DFT results

Zr₂Ta₂Se₇S (space group P3m1) (far configuration) was studied in HSE06+D3(BJ), where its DOS within ~0.4 eV of E_F equals 0.295 states/eV per atom. Within HSE06+D3(BJ), Se-site Te (site 2 of 3) in HfSe₃ (space group P2₁/m) (1 out of 24) is found to have a calculated widest gap in the density of states around E_F of 0.927 eV and a calculated occupied-unoccupied gap of 0.927 eV. As measured, undoped HfSe3 (ZrSe3 type, P21/m) has an optical gap of 1.02 eV (diffuse reflectance spectroscopy). BeZnS₂(0 1 0) (space group Pmc2₁) (film thickness 18.8 Å) was studied in LDA, where its ionisation energy equals 6.17 eV. Bi₃SbTe₆ (space group P2₁/m) was studied in HISS, where its average electron effective mass equals 0.18 mₑ. Within PBEsol+DMFT, Ni substituting for V in MgVO3 (space group Cmcm) (25% Ni) is found to have a largest persistent d-electron local moment in the paramagnet of 1.764 μB and a largest instantaneous d-shell moment m_inst of 1.830 μB. CdMn₂Br₆ (space group P3̄1m) was studied in r2SCAN+rVV10, where its largest on-site spin moment equals 4.613 μB. A neutral vacancy on the Sn sublattice in MgTl₂SnTe₄ (space group I4̄2m) (32-atom supercell, referenced to the pure elements) was studied in PBEsol, where its E_form equals 2.22 eV. MgSc₄AgZn₂(112̄0) (space group R3̄m) (film thickness 11.9 Å) was studied in r2SCAN+SOC (remark: doubtful: it includes the strain energy of another functional's geometry), where its surface energy equals 1.32 J m⁻².